Q: What does DFT-HSE06 give for tetragonal ZnSr4 in No. 139?
A: The lowest zone-center optical phonon frequency (negative if imaginary) is 42.01 cm⁻¹.

Q: What does SevenNet-l3i5 (machine-learned potential) give for Sr2CoO3H in Immm?
A: The lowest zone-center optical phonon frequency (negative if imaginary) is -524.5 cm⁻¹.

Task: estimate the DFT-PBEsol result for CoNi5 in P-62m.
Answer: lowest zone-center optical phonon frequency (negative if imaginary) 154.6 cm⁻¹

Task: estimate the DFT-HSE06 result for tetragonal GaMoTi4 in No. 124.
Answer: lowest zone-center optical phonon frequency (negative if imaginary) -109.2 cm⁻¹

Q: What does PET-OMAD-S (machine-learned potential) give for orthorhombic Hg3MgS2Se2 in No. 42?
A: The lowest zone-center optical phonon frequency (negative if imaginary) is 21.05 cm⁻¹.

Task: estimate the SevenNet-0 (machine-learned potential) result for rhombohedral ZrCaN2 in No. 166.
Answer: lowest zone-center optical phonon frequency (negative if imaginary) 108.2 cm⁻¹

Task: estimate the MACE-MPA-0 (machine-learned potential) result for cubic GaMnCu2 in No. 225.
Answer: lowest zone-center optical phonon frequency (negative if imaginary) 125.4 cm⁻¹

Q: What does GFN1-xTB (tight binding) give for SiGe in P-6m2 (+1.5% biaxial strain in the (10-10) plane)?
A: The lowest zone-center optical phonon frequency (negative if imaginary) is 51.79 cm⁻¹.

Q: What does PET-OMat-S (machine-learned potential) give for orthorhombic Au5PtCoFe in No. 25?
A: The lowest zone-center optical phonon frequency (negative if imaginary) is 47.33 cm⁻¹.

Q: What does SevenNet-l3i5 (machine-learned potential) give for tetragonal Tl3SeO4F in No. 140?
A: The lowest zone-center optical phonon frequency (negative if imaginary) is -51.35 cm⁻¹.

Task: estimate the DFT-HSE06 result for Sr2Ir in C2/m.
Answer: lowest zone-center optical phonon frequency (negative if imaginary) 43.13 cm⁻¹

Task: estimate the PET-OMat-S (machine-learned potential) result for AgBiS in P1.
Answer: lowest zone-center optical phonon frequency (negative if imaginary) 23.40 cm⁻¹

Task: estimate the EAM (force field) result for Co3Pt2Fe3 in R-3m.
Answer: lowest zone-center optical phonon frequency (negative if imaginary) 91.52 cm⁻¹

Q: What does r²SCAN+D3(BJ) give for monoclinic C5H8F4N2O in No. 15 (at a pressure of 1.5 GPa)?
A: The lowest zone-center optical phonon frequency (negative if imaginary) is 20.48 cm⁻¹.

Task: estimate the r²SCAN+D3(BJ) result for C2H12F6N6Ti in C2/m (at 2 GPa).
Answer: lowest zone-center optical phonon frequency (negative if imaginary) 55.14 cm⁻¹

Q: What does DFT-PBEsol give for tetragonal Ni4AgPtFe2 in No. 123?
A: The lowest zone-center optical phonon frequency (negative if imaginary) is 120.4 cm⁻¹.

Q: What does HSE06+D3 give for CH4 in I-43m (remark: doubtful: two programs disagree under rVV10)?
A: The lowest zone-center optical phonon frequency (negative if imaginary) is 149.0 cm⁻¹.

Q: What does B3LYP give for trigonal ScAgS2 in No. 156?
A: The lowest zone-center optical phonon frequency (negative if imaginary) is 29.70 cm⁻¹.

Task: estimate the EAM (force field) result for hexagonal Ni5Pd in No. 189.
Answer: lowest zone-center optical phonon frequency (negative if imaginary) 120.3 cm⁻¹

Task: estimate the MACE-MPA-0 (machine-learned potential) result for trigonal Ir2SrO6 in No. 162.
Answer: lowest zone-center optical phonon frequency (negative if imaginary) 94.69 cm⁻¹

Task: estimate the SevenNet-0 (machine-learned potential) result for rhombohedral Bi2OsLiO6 in No. 146.
Answer: lowest zone-center optical phonon frequency (negative if imaginary) 68.48 cm⁻¹

Task: estimate the DFT-PBEsol result for CoPt in P4/nmm.
Answer: lowest zone-center optical phonon frequency (negative if imaginary) 90.54 cm⁻¹

Q: What does MACE-MPA-0 (machine-learned potential) give for Sc5Pt4Mg in P4/mmm?
A: The lowest zone-center optical phonon frequency (negative if imaginary) is 40.69 cm⁻¹.

Task: estimate the PET-OMat-S (machine-learned potential) result for Ta2GaGe in P63/mmc.
Answer: lowest zone-center optical phonon frequency (negative if imaginary) 80.63 cm⁻¹

Q: What does MACE-MPA-0 (machine-learned potential) give for monoclinic Ni5Si2 in No. 15?
A: The lowest zone-center optical phonon frequency (negative if imaginary) is 54.13 cm⁻¹.

Task: estimate the DFT-PBEsol result for SrCd2As2 in P-3m1.
Answer: lowest zone-center optical phonon frequency (negative if imaginary) 61.72 cm⁻¹

Task: estimate the PET-OMat-S (machine-learned potential) result for HfV3Cd2C2 in P3m1.
Answer: lowest zone-center optical phonon frequency (negative if imaginary) 50.71 cm⁻¹

Q: What does rVV10 give for orthorhombic IrTeBr in No. 59?
A: The lowest zone-center optical phonon frequency (negative if imaginary) is 52.68 cm⁻¹.

Task: estimate the PET-OMat-S (machine-learned potential) result for Zr3In2 in R-3m.
Answer: lowest zone-center optical phonon frequency (negative if imaginary) 87.72 cm⁻¹

Task: estimate the MACE-MPA-0 (machine-learned potential) result for rhombohedral NbBi2LiO6 in No. 146.
Answer: lowest zone-center optical phonon frequency (negative if imaginary) 74.65 cm⁻¹

Q: What does GFN1-xTB (tight binding) give for tetragonal Pd7Ta in No. 139?
A: The lowest zone-center optical phonon frequency (negative if imaginary) is 76.57 cm⁻¹.

Task: estimate the PET-OMat-S (machine-learned potential) result for monoclinic BiPt2BaSb in No. 11.
Answer: lowest zone-center optical phonon frequency (negative if imaginary) 29.99 cm⁻¹